Computed values

According to GGA-PBEsol, BaSr2In3 (P4/mmm) (remark: without LO-TO splitting) has a top zone-centre optical mode of 113 1/cm.

According to GGA-PBEsol, MgMnBi2S4Br2 (C2/m, #12) (remark: not the ground state; without LO-TO splitting) has a top zone-centre optical mode of 314 1/cm.

According to PET-OMat-S (machine-learned potential), Rb2NiH4 (I4/mmm, #139) (remark: without LO-TO splitting) has a top zone-centre optical mode of 1774 1/cm.

At the EAM (force field) level, FeCo2Pt5Ni2 (P2/m, #10) (remark: without LO-TO splitting) shows a top zone-centre optical mode of 244 1/cm.

According to BEEF-vdW, Zr2PS2 (R-3m) (remark: without LO-TO splitting) has a top zone-centre optical mode of 379 1/cm.

At the GGA-PBEsol level, Co2Ag3Cu (P3m1, #156) (remark: without LO-TO splitting) shows a top zone-centre optical mode of 249 1/cm.

At the PET-OMat-S (machine-learned potential) level, Hf4GeC2P (P-6m2, #187) (remark: without LO-TO splitting) shows a top zone-centre optical mode of 539 1/cm.

At the GGA-PBEsol level, Ti4NiGaN2 (P-6m2) (remark: without LO-TO splitting) shows a top zone-centre optical mode of 605 1/cm.

At the SevenNet-l3i5 (machine-learned potential) level, Ta4CoSi (P4/mcc, #124) (remark: without LO-TO splitting) shows a top zone-centre optical mode of 389 1/cm.

At the GGA-PBEsol level, Sr2TiPtO6 (I4/m) (remark: without LO-TO splitting) shows a top zone-centre optical mode of 796 1/cm.

According to PET-OMAD-S (machine-learned potential), CaNiO3 (R-3c, #167) (remark: without LO-TO splitting) has a top zone-centre optical mode of 634 1/cm.

At the SevenNet-0 (machine-learned potential) level, Ba2Hf3O8 (C2/m, #12) (remark: without LO-TO splitting) shows a top zone-centre optical mode of 627 1/cm.